Computed values

With r²SCAN, we obtain for Co<sub>3</sub>Ga<sub>6</sub>Al<sub>18</sub>F (space group P1) (spin-unpolarized) a heat of formation of -0.2 eV atom⁻¹.
Calculations on pabstite (SnBaSi3O9) with r²SCAN yield a heat of formation of -2.9 eV atom⁻¹.